formula & space group & functional & result \\
\hline
orthorhombic Sr$_3$Rh$_2$Zn$_9$ intermetallic & Immm & r²SCAN & formation energy -0.30 eV per atom \\
NiGaCrO4 & Imma & r2SCAN+U & volume 10.1 Å³ per atom \\